First-principles data

gas-phase dissociative ionization e⁻ + BMe3(OMe2) → BMe2(OMe2) + CH3⁺ + 2 e⁻ by r2SCAN-D4//ωB97X-D3(BJ) (remark: not checked against measurements) => thermochemical threshold energy at 0 K 13.98 eV
gas-phase ion-pair formation e⁻ + Pd(OH)(hfac) → Pd(OH)⁺ + hfac⁻ + e⁻, hfac: hexafluoroacetylacetonato by r2SCAN-D4//ωB97X-D3(BJ) (remark: not checked against measurements) => thermochemical threshold energy at 0 K 8.11 eV
gas-phase dissociative ionization e⁻ + NiMe2(cod) → NiMe2⁺ + cod + 2 e⁻, cod: 1,5-cyclooctadiene by PBE0-D3(BJ)//ωB97X-D3(BJ) (remark: not checked against measurements) => thermochemical threshold energy at 0 K 9.04 eV
the gas-phase dissociative ionization e⁻ + ZrF4(PH3) → ZrF3(PH3) + F⁺ + 2 e⁻ by CCSD(T)//ωB97X-D3(BJ) (remark: not checked against measurements) => thermochemical threshold energy at 0 K 24.11 eV
gas-phase dipolar dissociation e⁻ + Co(CO)(NO)(thf) → Co(CO)(NO)⁻ + THF⁺ + e⁻, thf: tetrahydrofuran by ωB97M-V//ωB97X-D3(BJ) (remark: not checked against measurements; spin-contaminated) => thermochemical threshold energy at 0 K 8.74 eV
the gas-phase dissociative ionization e⁻ + MoCl5(py) → MoCl5 + pyridine⁺ + 2 e⁻, py: pyridine by ωB97M-V//ωB97X-D3(BJ) (remark: not checked against measurements) => thermochemical threshold energy at 0 K 10.23 eV
the gas-phase ion-pair formation e⁻ + Ti(NH2)(NMe2)2 → Ti(NH2)(NMe2)⁻ + NMe2⁺ (rearranged) + e⁻ by ωB97M-V//ωB97X-D3(BJ) (remark: not checked against measurements) => thermochemical threshold energy at 0 K 8.89 eV
gas-phase dissociative ionization e⁻ + P(NHMe)3 → P(NHMe)2 + NHMe⁺ (rearranged) + 2 e⁻ by ωB97M-V//ωB97X-D3(BJ) (remark: not checked against measurements) => thermochemical threshold energy at 0 K 9.24 eV